r2SCAN+U+rVV10 gives V2CsBr8 [P-1] a density of states at the Fermi energy of 0.40 per eV per atom.

r2SCAN gives CaLaPH2 [Cmcm] an energy above the ground-state hull of 55 meV atom⁻¹, a cohesive energy of the solid of 3.89 eV/atom and a ρ of 3.96 g/cm^3.

r2SCAN+rVV10 predicts that ZnSr [P63/mmc] has a daylight transmission at 10 nm thickness of 52 %, a hyperbolic spectral bandwidth Δ(ħω) of 0.00 eV and an average interband contribution to Im(ε) in the 800–2500 nm range of 33.

r2SCAN+rVV10 predicts that Al2MnPo4 [I-42m] has a net spin moment of 0.00 μB/atom.

r2SCAN+rVV10 predicts that PuNpTe6 [Amm2] has a mean atomic volume of 30.6 Å^3/atom.

r2SCAN gives NiSc4Ge3 [Pmm2] a reflectance at 450 nm of 43 %, a reflectance at 550 nm of 42 %, a reflectance at 633 nm of 47 % and a reflectance at 650 nm of 47 %.

r2SCAN+rVV10 predicts that C24H24O18Yb2 [P-1] has a bulk modulus divided by modulus of rigidity of 3.17, a v_l of 4.17 km/s, a shear-wave speed c_s of 1.97 km/s, an average sound velocity of 2.21 km/s, a Debye temperature of 309 K and a κ_min of 0.99 W/m·K.

r2SCAN predicts that SnCa3 [P63/m] has an interband contribution to ε_2 at 3 eV of 10 and an interband contribution to ε_2 at 5 eV of 4.7.

r2SCAN+rVV10 predicts that CaGaSb [Cmcm] has a (ρλ)_max (worst transport axis) of 352 ×10⁻¹⁶ Ω m².

r2SCAN predicts that Ta3PdS6 [P63/mcm] has a density of states at the Fermi energy of 0.60 per eV per atom.

r2SCAN gives LaRu2Al5 [Immm] a mean atomic volume of 18.2 Å^3/atom.

r2SCAN predicts that RuMg2H4 [Cmcm] has an elastic modulus c44 of 57.0 GPa, an elastic modulus c55 of 47.7 GPa and an elastic modulus c66 of 55.8 GPa.